Computed values

- AuGaSn [F-43m]: DFT (r2SCAN) shear modulus 13.8 GPa, Young's modulus (Y) 39.2 GPa, Poisson ratio 0.42, volumetric mass density 9.66 g/cc, bulk modulus −V(∂P/∂V) 79.2 GPa, universal elastic anisotropy (AU) 0.03
- Ga7BN8 [Cm]: DFT (r2SCAN) shear modulus 123 GPa, Young's modulus (Y) 309 GPa, Poisson ratio 0.25, volumetric mass density 5.98 g/cc, bulk modulus −V(∂P/∂V) 209 GPa, universal elastic anisotropy (AU) 0.15
- Th2Zn17-type Sm2Zn17: DFT (r2SCAN) shear modulus 64.0 GPa, Young's modulus (Y) 156 GPa, Poisson ratio 0.22, volumetric mass density 7.88 g/cc, bulk modulus −V(∂P/∂V) 94.1 GPa, universal elastic anisotropy (AU) 0.03
- TlPtF6 [R-3]: DFT (r2SCAN) shear modulus 9.4 GPa, Young's modulus (Y) 24.2 GPa, Poisson ratio 0.29, volumetric mass density 6.65 g/cc, bulk modulus −V(∂P/∂V) 17.5 GPa, universal elastic anisotropy (AU) 3.4